Calculated properties

Task: estimate the rev-vdW-DF2//r2SCAN+rVV10 result for the reaction Hf* + TaF5(g) → [1 Ta in Hf's place, with 1 F adsorbed]* + HfF4(g) at a top Hf atom (originally bonded to 6 O) on unmodified (-111) face of monoclinic-phase HfO2 (cell area 1.31 nm²) (remark: not checked against measurements).
Answer: calculated reaction energy of the conversion reaction -0.67 eV

Task: estimate the r2SCAN+rVV10 result for the reaction Al* + TiF4(g) → [1 Ti in Al's place, with 1 F adsorbed]* + AlF3(g) at a top Al atom (originally bonded to 3 O) on bare amorphous Al2O3 (1.11 nm² cell) (remark: not checked against measurements; one patch of a glass that a learned potential made).
Answer: calculated reaction energy of the conversion reaction -0.67 eV